At the r²SCAN level, F interstitial solute at the Sigma 5 (310) symmetric tilt grain boundary with tilt axis [001] in CsCl-type RuAl (solute in its most stable interstitial site, area per solute 0.84 nm²) (remark: not checked against measurements) shows a ΔE_seg (bulk interstitial reference in RuAl, negative = segregation favored) of -2.64 eV.
At the r²SCAN level, O in an interstitial site at the commensurate RuAl(110)/TiN(111) interface with Ti termination on the TiN side (lowest-energy interstitial site, 1 solute per 1.64 nm², 13:21 surface-cell coincidence, twist 11.3°, TiN strain 1.7% and -1.2%) (remark: not checked against measurements; an idealized interface, with no sites tried inside the TiN) shows a ΔE_seg (bulk interstitial reference in RuAl, negative = segregation favored) of -2.33 eV.
According to RPBE, interstitial C at the coincidence interface of RuAl(110) with Ta-terminated WC-type TaN(0001) (one solute atom per 1.51 nm², matched at 6:10 surface cells, rotated by 24.7°, TaN strained by 1.6% and -0.5%) (remark: not checked against measurements; an idealized interface, with no sites tried inside the TaN) has a minimum segregation energy over all sites, referenced to an interstitial site in bulk RuAl (negative = attractive) of -1.23 eV.
At the RPBE level, interstitial N at the metastable form of the coincidence interface of RuAl(110) with O-terminated α-quartz SiO2(0001) (one solute atom per 1.26 nm², with SiO2 strained 1.1% and -1% to fit a 10:6 surface-cell match at 0° rotation) (remark: not checked against measurements; an idealized interface, with no sites tried inside the SiO2; the partner has distorted; the clean interface may be only metastable; the host has moments that may be an artifact; the interface was relaxed in a higher electronic state) shows a minimum segregation energy over all sites, referenced to an interstitial site in bulk RuAl (negative = attractive) of -1.78 eV.